First-principles data

With DFT (PBEsol), we obtain for PtNiCu2 (I-4m2) a formation enthalpy of -0.1 eV atom⁻¹.